We ran rev-vdW-DF2 on a 4-atom Mg cluster on Si(100)-(2×1):H with one H on each dimer atom (lowest-energy isomer identified, without surface reaction) (remark: the same calculation in r2SCAN+rVV10 missed its lab check; rests on an intact structure that is metastable against reacting with the surface) and found that its per-atom energy with the bulk metal as zero is 0.97 eV, its binding energy per atom relative to free atoms (positive = bound) is 0.40 eV and its energy cost of dividing into two surface-bound clusters with 2 and 2 atoms is 0.21 eV.
We ran PBEsol on HSE06 geometries on the complex formed by Si incorporated on the Al sublattice and C incorporated on the O sublattice in alpha-Al₂O₃ (charge +2, spin 1/2, about C1 symmetry, nucleus: O with 1 Si at 1.78 Å and 3 Al at 1.86 to 2.13 Å, 2.63 Å from the atom with the most spin) (remark: the sign means little, as η is near 1) and found that its electric quadrupole interaction constant eQV_zz/h of O-17 is 3.24 MHz.
When a surface Si atom (bonded to 3 Co and 3 Si, and to F of the adsorbate; level with the adsorbate-free surface's top heavy atom; one of 2 alike) beside intact adsorbed TaF5 on Si-terminated bare CoSi₂(111) surface (outermost trilayer Si-Co-Si) (0.91 nm⁻² coverage) is calculated with r2SCAN on r2SCAN+rVV10 geometries (remark: partly dissociated, with a bond stretched by over 18%), the Bader charge on Si in the ground state is 1.11 e and the atoms-in-molecules (AIM) charge on Si with the core vacancy present and its charge counted is 0.26 e.
We ran r2SCAN+rVV10 on one Ta atom adsorbed on a freestanding 1H-MoS₂ monolayer bearing one upper-surface V_S, at 6% biaxial tension (binding site reached from above, in-plane periodic sheet, 80 atoms per cell excluding the adatom) and found that its highest occupied eigenvalue aligned to the electrostatic vacuum potential on the atom's side is -5.59 eV and its E_LUMO vs. vacuum level on the side with the atom is -5.17 eV.
When the complex formed by an O monovacancy and W incorporated on the Hf sublattice in monoclinic HfO₂ (charge +1, spin 1/2, on the O site with 4 Hf at a mean 2.20 Å, about C1 symmetry, nucleus: Hf with 7 O at 2.03 to 2.26 Å, 3.55 Å from the atom with the most spin) is calculated with HSE06 (remark: hardly checked against measurements for such a metal; the isotropic part lacks core polarization), the ¹⁷⁷Hf HFC principal value Aii (lowest in magnitude) is 7.86 MHz, the ¹⁷⁷Hf A-tensor eigenvalue of intermediate magnitude is 8.35 MHz and the ¹⁷⁷Hf A-tensor eigenvalue of largest magnitude is 9.69 MHz.
When diffusion of the pair of substitutional Mn and a vacancy on Al sites along the (112)[1-10] symmetric tilt grain boundary in θ-CuAl2 is calculated with PBEsol (remark: not checked against measurements; the defect's lowest form includes an antisite, and might come apart; a path might leave an antisite behind; a lower path may exist), the migration barrier along [1-10] is 1.48 eV, the migration barrier along [11-1] is 1.48 eV, the lowest activation energy for migration along the boundary minus that in the bulk is 0.71 eV and the migration barrier in the easiest direction minus the bulk's, plus the segregation energy is -0.94 eV.
When the reaction ZrBr3* + F* + SiBr4(g) → ZrBr4* + SiFBr3(g) at a top Zr atom (originally bonded to 6 F; already out on the surface, 6.4 Å from its lattice site) on fluorine-terminated m-ZrO₂(-111) with a F surface density of 18.0 nm⁻² (after surface restructuring, in a cell of 1.33 nm²) is calculated with ωB97M-V//r2SCAN+rVV10 (remark: not checked against measurements; a state may be metastable; the surface has many rebuilt forms, and lower ones may exist; the surface is metastable, as it has a lower form), the reaction energy for uptake of the ligand is -0.05 eV.
We ran r2SCAN on HSE06 geometries on S incorporated on the O sublattice in wurtzite ZnO (space group P6₃mc, no. 186) (charge +1, spin 1/2, about C1 symmetry, nucleus: O with 4 Zn at 1.94 to 1.99 Å, 3.28 Å from the atom with the most spin) (remark: this charge is never the stable one; not fully relaxed; probably depends on the cell's size; sensitive to the k-mesh; in a test radical the isotropic part was over 25% off the all-electron value) and found that its ¹⁷O isotropic hyperfine coupling constant is -2.69 MHz and its anisotropic ¹⁷O hyperfine coupling constant b (A∥ = a + 2b) is -3.62 MHz.